Crystal  Case  Method  Remark  Result
AlN  magnesium-germanium pair (Mg_Al–Ge_Al), charge -1, spin 1/2, about C1 symmetry, nucleus: N with 3 Al at 1.86 to 1.88 Å and 1 Ge at 1.99 Å, 1.99 Å from the atom with the most spin  r²SCAN on HSE06 geometries  this charge is never the stable one; in a test radical the isotropic part was over 25% off the all-electron value  ¹⁴N Fermi contact hyperfine constant 77.2 MHz; ¹⁴N anisotropic hyperfine constant b (A∥ = a + 2b) 6.68 MHz
an O vacancy with added 2 F near the interface of SiO2 on the polar faces of 4H-SiC  3.1 Å into the amorphous SiO2 from interface 1, the Si face, (0001), of 4H-SiC against SiO2  DFT-HSE06  one site in one model; its depth differs with its charge  net spin moment of the cell at charge 0 0.00 μB